Computed values

At the transition-state theory on rev-vdW-DF2//r²SCAN+rVV10 level, (1-ethyl-1,4-cyclohexadiene)(ethylbenzene)ruthenium adsorbed on a full inhibitor layer of trimethoxy(propyl)silane (bound by Si(nPr)(OMe)3 → SiC6H15O3* + ½ H2; 1.9 per nm²), less one molecule per cell, on bare Ru(0001) (1.57 nm² cell) (remark: not checked against measurements; with estimated vibrations) shows a Arrhenius activation energy of molecular desorption (250 °C) of 1.44 eV, a log10 of the rate constant of molecular desorption in s⁻¹ (150 °C) of 1.4, a log10 of the rate constant of molecular desorption in s⁻¹ (250 °C) of 4.7 and a log10 of the rate constant of molecular desorption in s⁻¹ (350 °C) of 6.9.
According to transition-state theory on optB88-vdW//r²SCAN+rVV10, MoOCl4 adsorbed on a full inhibitor layer of (dimethylamino)trimethylsilane (bound by SiMe3(NMe2) + H* → SiC3H9* + C2H7N; 2.7 per nm²) on amorphous Al2O3 with 7.2 OH/nm² (slab cell with a surface area of 1.11 nm²) (remark: not checked against measurements; one patch of a glass that a learned potential made; the slab has a lower form; with estimated vibrations) has a Arrhenius activation energy of molecular desorption (400 °C) of 0.77 eV, a log10 of the rate constant of molecular desorption in s⁻¹ (250 °C) of 9.1, a log10 of the rate constant of molecular desorption in s⁻¹ (400 °C) of 10.8 and a log10 of the rate constant of molecular desorption in s⁻¹ (550 °C) of 11.8.